Compound; Symmetry; Case; Theory; Remark; Result
WNbIrPt; No. 25; fixed WMoIrPt cell; r²SCAN; -; "DOS within ~0.2 eV of EF 0.636 states/eV per atom; ⟨vF⟩ 4.717 10⁵ m/s"
D022 TaAl₃; -; -; rSCAN; -; DOS within ~0.2 eV of EF 0.126 states/eV per atom
CoAl7; P2/m; +3% biaxial strain in the (001) plane, other dimensions held; GGA-PBE; -; DOS within ~0.2 eV of EF 0.496 states/eV per atom
Ti2Ga2SnGe; P4mm; -; LDA; -; DOS within ~0.2 eV of EF 0.654 states/eV per atom
MoVS₃Se; No. 156; +0.75% strain applied along the [11̄00] axis; PBE+D3(BJ); -; "DOS within ~0.2 eV of EF 0.235 states/eV per atom; spin polarization near the Fermi level -32.88 %; largest on-site spin moment 0.733 μ_B; elastic strain energy 0.487 meV per atom; uniaxial stress (tension positive) 1.321 GPa"
LiGaGe; No. 186; -1% (0001) biaxial strain; AM05; doubtful; DOS within ~0.2 eV of EF 0.061 states/eV per atom
Zr₃CN₂; No. 71; -; r²SCAN; -; DOS within ~0.2 eV of EF 0.276 states/eV per atom
GaTa; No. 65; -3% strain applied along the [010] axis; GGA-PBE; -; "DOS within ~0.2 eV of EF 0.367 states/eV per atom; ⟨vF⟩ 5.692 10⁵ m/s; uniaxial stress (tension positive) -3.736 GPa"
NbMo₃; No. 65; +2% strain along [010], no Poisson relaxation; optB88-vdW; -; "DOS within ~0.2 eV of EF 0.538 states/eV per atom; ⟨vF⟩ 6.951 10⁵ m/s; elastic strain energy 7.020 meV per atom; uniaxial stress (tension positive) 6.879 GPa"
SrSnBi₂; No. 139; -1.6% strain applied along the [110] axis; BLYP; doubtful: it relaxed to a cell whose proportions differ from the given one's by over 8%; "DOS within ~0.2 eV of EF 0.427 states/eV per atom; elastic strain energy 0.798 meV per atom; uniaxial stress (tension positive) -0.467 GPa"
ordered Cu₃Al₀.₅Ga₀.₅; No. 25; -; optB88-vdW; -; DOS within ~0.2 eV of EF 0.324 states/eV per atom
TiW; No. 65; -; GGA-PBEsol; -; "DOS within ~0.2 eV of EF 1.409 states/eV per atom; ⟨vF⟩ 3.999 10⁵ m/s"
Li₂PdAl; No. 216; -; r²SCAN; -; "DOS within ~0.2 eV of EF 0.350 states/eV per atom; ⟨vF⟩ 9.022 10⁵ m/s"
KI₃; No. 139; -; PBEsol+D3(BJ); doubtful; DOS within ~0.2 eV of EF 0.503 states/eV per atom
Ti₂CSi; No. 25; +0.8% (001) biaxial strain; GGA-PBEsol; -; "DOS within ~0.2 eV of EF 0.580 states/eV per atom; ⟨vF⟩ 2.321 10⁵ m/s; elastic strain energy 1.158 meV per atom; mean in-plane normal stress in the tension-positive convention 2.453 GPa"
HfTaSe₄; No. 10; (100)-plane biaxial strain: +2.4%, cell clamped out of plane; GGA-PBE; -; DOS within ~0.2 eV of EF 0.381 states/eV per atom
YBi2Pb; P4/mmm; -; GGA-PBEsol; -; "DOS within ~0.2 eV of EF 0.557 states/eV per atom; ⟨vF⟩ 7.245 10⁵ m/s"
Hf₃SiCN₃; No. 99; -; rSCAN; -; DOS within ~0.2 eV of EF 0.235 states/eV per atom
ZrNiAl; No. 189; (0001)-plane biaxial strain: -4.5%, cell clamped out of plane; GGA-PBEsol; -; "DOS within ~0.2 eV of EF 0.571 states/eV per atom; mean in-plane normal stress in the tension-positive convention -16.78 GPa"
Bi₂TiAlO₆; No. 87; -; rSCAN; doubtful; DOS within ~0.2 eV of EF 0.337 states/eV per atom
YCd₂; No. 191; -; GGA-PBE; -; "DOS within ~0.2 eV of EF 0.720 states/eV per atom; ⟨vF⟩ 5.310 10⁵ m/s"
HfZr₂TiSi₄; No. 6; (100)-plane biaxial strain: +2.4%, cell clamped out of plane; GGA-PBEsol; -; "DOS within ~0.2 eV of EF 0.276 states/eV per atom; elastic strain energy 19.68 meV per atom; mean in-plane normal stress in the tension-positive convention 7.891 GPa"
TiNbMo2; P2/m; -; LDA; -; "DOS within ~0.2 eV of EF 1.113 states/eV per atom; ⟨vF⟩ 3.978 10⁵ m/s"
AuPd₃Sn₄; No. 12; -; GGA-PBEsol; -; DOS within ~0.2 eV of EF 0.469 states/eV per atom
ordered CdSe₀.₂Te₀.₈; No. 139; +2% strain applied along the [110] axis; r²SCAN; -; DOS within ~0.2 eV of EF 0.359 states/eV per atom
NbMoS4; -; sheet, +1% uniaxial strain in its plane, at right angles to a shortest lattice vector; r²SCAN; -; DOS within ~0.2 eV of EF 0.436 states/eV per atom
ordered Mg₀.₅Zn₀.₅Se; No. 123; -; optB88-vdW; doubtful; DOS within ~0.2 eV of EF 0.150 states/eV per atom
NbS₂; -; ultrathin sheet; LDA; -; "DOS within ~0.2 eV of EF 0.844 states/eV per atom; average in-plane Young's modulus of the sheet 93.50 N/m"
TaReS₂Te₂; No. 156; -; LDA+SOC; -; DOS within ~0.2 eV of EF 0.789 states/eV per atom
PtNi3GeSi3; Pm; +1% biaxial strain in the (001) plane; GGA-PBE; -; "DOS within ~0.2 eV of EF 0.291 states/eV per atom; elastic strain energy 2.084 meV per atom; mean in-plane normal stress in the tension-positive convention 2.366 GPa"
AlCu; No. 129; -; GGA-PBEsol; -; "DOS within ~0.2 eV of EF 0.372 states/eV per atom; ⟨vF⟩ 8.874 10⁵ m/s"
Fe5Co4Ni; R-3m; -; rSCAN; doubtful: the average over energy may be far from the value at the Fermi level itself, and can even change the other way; "DOS within ~0.2 eV of EF 0.800 states/eV per atom; spin polarization near the Fermi level -65.17 %"